## C₁₃H₁₀BrN₅O₈ [P1]
r2SCAN+rVV10 results
N 2p orbital occupancy per atom: 2.5
DOS-weighted average of E − E_VBM over occupied N 2p states: -6.95 eV
Br 4p orbital occupancy per atom: 4.9
DOS-weighted average of E − E_VBM over occupied Br 4p states: -2.32 eV

## C₃H₆N₁₀O₂ [Pc]
r2SCAN+SOC results
energy separation of the spin-split valence bands: 0.00 meV
magnitude of the conduction-band spin splitting: 0.00 meV

## Zr4InBiN2 [P-6m2]
r2SCAN meta-GGA results
DOS at E_F: 0.59 per eV per atom

## MgFe₃(PO₄)₃ [P1]
r2SCAN+U results
volume per atom: 13.7 Å³ per atom

## Ba₃Y₂O₅Br₂ [I4/mmm]
r2SCAN meta-GGA results
mean Ba Bader volume: 25.3 Å^3
mean Y Bader volume: 12.6 Å^3
mean O Bader volume: 16.3 Å^3
mean Br Bader volume: 36.2 Å^3

## InTeBr [P2₁/c]
r2SCAN+rVV10 shifted to the HSE06 gap results
computed absorption onset relative to the band gap: 0.12 eV
energy at which direct absorption first reaches 10 per micrometre: 3.09 eV
α_dir(589 nm): 0.00 per μm
ideal solar cell efficiency η (thickness L = 0.5 μm, direct absorption): 9.7 %

## Y₃AgGa₃Ge₂ [P6̄2m]
r2SCAN meta-GGA results
EFG V_zz (Y): 2.54 ×10²¹ V/m²
EFG asymmetry parameter η at the Y site: 0.59
EFG V_zz (Ag): -5.45 ×10²¹ V/m²
EFG asymmetry parameter η at the Ag site: 0.00
EFG V_zz (Ga): -4.74 ×10²¹ V/m²
EFG asymmetry parameter η at the Ga site: 0.22

## MgTaCoRu [F-43m]
r2SCAN meta-GGA results
magnetization M: 0.00 μB/atom

## Li(H₂Se)(SeH) [C2/m]
HSE06 hybrid DFT results
computed min. direct gap: 4.30 eV
computed band-gap energy (incl. SOC): 4.19 eV

## Eu(CO₃)F [C2]
r2SCAN meta-GGA results
bandgap pressure coefficient α_P: 10.7 meV/GPa
computed ∂E_g/∂(ln V): -1.07 eV
d ln M/d ln V: 0.27
modulus of hydrostatic compression: 99.7 GPa

## Ba2LaTaO6 [C2/m]
r2SCAN meta-GGA results
minimum tantalum–oxygen bond distance d_min: 2.00 Å
minimum lanthanum–oxygen bond distance d_min: 2.39 Å
minimum barium–oxygen bond distance d_min: 2.70 Å

## ZrZnGaAl [Pmmm]
r2SCAN meta-GGA results
ΔE_f: -0.52 eV atom⁻¹